DFT results

Q: What does DFT (LDA) give for the (100) surface of Zr2PdGe2 (P4/mbm) (13.2 Å film)?
A: The E_vac − EF is 3.38 eV.

Q: What does hybrid DFT (HSE06) give for the (100) surface plane of SnInMg2Sr (I4mm, No. 107) (film 4.7 angstroms in thickness)?
A: The E_vac − EF is 3.43 eV.

Task: estimate the r2SCAN+D3(BJ) result for the (010) surface plane of In5TaTi6 (Cmmm, No. 65) (film 13.1 angstroms in thickness).
Answer: E_vac − EF 4.37 eV

Q: What does DFT-PBEsol give for the (110) surface plane of Cu2La (I4_1/amd, No. 141) (film 12.7 angstroms in thickness)?
A: The E_vac − EF is 3.22 eV.

Task: estimate the hybrid DFT (HSE06) result for the (11-20) surface plane of Ni2RhBa2 (R-3m, No. 166) (film 6.3 angstroms in thickness).
Answer: E_vac − EF 2.47 eV

Q: What does DFT (r2SCAN) give for the (001) surface plane of In4Ni4Ca3 (I-43m, No. 217) (film 11.5 angstroms in thickness)?
A: The E_vac − EF is 4.15 eV.

Q: What does hybrid DFT (HSE06) give for the (100) surface plane of Pd2Ta (Immm, No. 71) (film 4.3 angstroms in thickness) (remark: doubtful)?
A: The E_vac − EF is 4.54 eV.

Task: estimate the r2SCAN+rVV10 result for the (11-20) surface plane of NiZrGe (P6_3mc, No. 186) (film 8.1 angstroms in thickness).
Answer: E_vac − EF 4.19 eV

Q: What does hybrid DFT (HSE06) give for a (110) film of In3PtY4 (~10 Å thick, indexed on the ordered crystal's axes, outermost Y replaced by Lu) (remark: doubtful: this k-mesh is coarse for a metal)?
A: The E_vac − EF is 3.70 eV.

Q: What does hybrid DFT (HSE06) give for the (100) surface plane of WSc (P4/nmm, No. 129) (film 11.2 angstroms in thickness)?
A: The E_vac − EF is 3.40 eV.

Task: estimate the DFT (r2SCAN) result for a (001) film of Ca2In2Bi3 (about 10 Å thick ({0001} on the underlying hexagonal axes), with Ga for the outermost In) (remark: doubtful).
Answer: E_vac − EF 4.43 eV

Task: estimate the GAM result for the (010) surface plane of Pd2ZrSi2 (Cmc2_1, No. 36) (film 22.4 angstroms in thickness).
Answer: E_vac − EF 4.21 eV